Computed values

Q: What does HSE06 hybrid DFT give for cubic In2Ge2S7 (#227)?
A: The second-order elastic constant C11 is 157.5 GPa, the second-order elastic constant C12 is 52.33 GPa and the second-order elastic constant C44 is -85.87 GPa.

Task: estimate the DFT (PBEsol) result for orthorhombic strontium hafnium oxide (#63) (+2% equibiaxial strain in (001), other strain components zero) (remark: without LO-TO splitting).
Answer: top zone-centre optical mode 776 cm^-1

Q: What does r²SCAN+D3(BJ)-ATM give for tetragonal Rb2NbSeBrCl4 (#107)?
A: The formation enthalpy is -1.79 eV atom⁻¹.

Q: What does r2SCAN meta-GGA give for tetragonal FrNa2AsS4 (#121)?
A: The static εr is 6.8.

Task: estimate the DFT (PBEsol) result for cubic Hf2PdGa (#225).
Answer: near-Fermi-level density of states (DOS, window half-width ≈ 0.2 eV) 1.222 states/eV per atom, second-order elastic constant C11 137.3 GPa, second-order elastic constant C12 149.6 GPa, second-order elastic constant C44 15.36 GPa, Drude plasma energy ħω_p averaged over directions 3.904 eV and direction-averaged resistivity scaling figure of merit (ρ0λ) 8.985 10⁻¹⁶ Ω m²

Task: estimate the RPA@r²SCAN result for trigonal Zr2S (#164).
Answer: formation enthalpy -1.25 eV atom⁻¹

Q: What does HSE06 hybrid DFT give for KRb3Pd2H4 (Amm2) (remark: without LO-TO splitting)?
A: The top zone-centre optical mode is 1645 cm^-1.

Q: What does HISS give for tetragonal YTaGe (#129) (remark: without LO-TO splitting)?
A: The top zone-centre optical mode is 219 cm^-1.

Q: What does DFT (PBEsol) give for low-pressure magnesium boronitride ([1-100] axis strained uniaxially by +1.5%) (remark: doubtful)?
A: The static εr is 9.4.

Task: estimate the GW (G0W0@r²SCAN) result for trigonal ScKTe2 (#164) (same cell size and shape as ScAgTe2).
Answer: calculated lowest direct bandgap 2.235 eV

Q: What does DFT (PBEsol) give for n = 2 Ruddlesden–Popper Sr3Ti2O7 (-1.6% (001) biaxial strain)?
A: The E_strained − E_unstrained is 6.727 meV per atom and the direction-averaged in-plane stress σip (positive for tension) is -5.487 GPa.

Q: What does HSE06 hybrid DFT give for orthorhombic Zr3VC4 (#65)?
A: The near-Fermi-level density of states (DOS, window half-width ≈ 0.2 eV) is 0.232 states/eV per atom, the Voigt–Reuss–Hill shear modulus is 190.8 GPa, the Young's modulus E in the Hill approximation is 458.0 GPa, the Poisson's ratio from the Hill-averaged bulk and shear moduli is 0.200, the longitudinal wave speed cL in a polycrystal is 8.810 km s⁻¹ and the transverse sound velocity vt of the polycrystalline aggregate is 5.395 km s⁻¹.